Simulation summary

## aminated (001)-oriented monoclinic HfO2 with surface densities of 3.8 nm⁻² for bridging NH2 and 3.8 nm⁻² for bridging OH, Hf atom (in C8H25HfN4; bonded to 4 N, and to O and N of the surface) of reacted Hf(NMe2)4 (turned into C8H25HfN4 (with H from the slab, on N and O)), at a coverage of 0.95/nm²
r²SCAN+rVV10 results
remark: the surface is metastable, as it has a lower form; other products may be lower
minimum bond distance r_min(Hf–N): 2.08 Å
length of the longest hafnium–nitrogen bond: 2.43 Å
Hf–O bond length to the surface: 2.27 Å
Hf–N bond length to the surface: 2.29 Å
vertical distance above the highest heavy atom of the adsorbate-free surface: 1.9 Å